Computed values

crystal; case; functional; remark; result
chlorine at the coincidence interface of copper (111) with silicon-terminated 3C-SiC(111); one solute atom per 0.72 nm², matched at 13:9 surface cells, rotated by 13.9°, SiC strained by -1.4% and -1.4%; RPBE; "not checked against measurements; an idealized interface, with no sites tried inside the SiC"; segregation energy from a substitutional site in bulk Cu (negative if bound) (most stable site) -1.47 eV
Al segregated at the Σ9 (221)[1-10] symmetric tilt grain boundary in fcc Cu; one solute atom per 0.77 nm²; RPBE; the same calculation in r2SCAN missed its lab check; segregation energy from a substitutional site in bulk Cu (negative if bound) (most stable site) -0.01 eV
Au segregant at the N-terminated Cu(111)/TiN(111) coincidence interface; one solute atom per 0.66 nm², matched at 4:3 surface cells, rotated by 30°, TiN strained by -2.4% and -2.4%; r²SCAN; "not checked against measurements; an idealized interface, with no sites tried inside the TiN"; segregation energy from a substitutional site in bulk Cu (negative if bound) (most stable site) 0.01 eV
Zn at the Cu/β-Si3N4 coincidence phase boundary, (111) plane of Cu against (0001) plane of β-Si3N4; one solute atom per 0.50 nm², matched at 9:1 surface cells, rotated by 0°, Si3N4 strained by -0.3% and -0.3%; GGA-PBEsol; "not checked against measurements; an idealized interface, with no sites tried inside the Si3N4"; segregation energy from a substitutional site in bulk Cu (negative if bound) (most stable site) -0.12 eV
Ta at the coincidence interface of Cu(111) with N-terminated WC-type TaN(0001); one solute atom per 0.66 nm², matched at 4:3 surface cells, rotated by 30°, TaN strained by -0.6% and -0.6%; GGA-PBEsol; "not checked against measurements; an idealized interface, with no sites tried inside the TaN; the two sides sheared, so it depends on the coverage"; segregation energy from a substitutional site in bulk Cu (negative if bound) (most stable site) -2.94 eV
Mn at the coincidence interface of Cu(111) with N-terminated wurtzite AlN(000-1); substituting for Cu 0.8 Å from the interface plane, one solute atom per 0.72 nm², matched at 13:9 surface cells, rotated by 13.9°, AlN strained by -2.2% and -2.2%; r²SCAN; "not checked against measurements; an idealized interface, with no sites tried inside the AlN"; segregation energy from a substitutional site in bulk Cu (negative if bound) -1.10 eV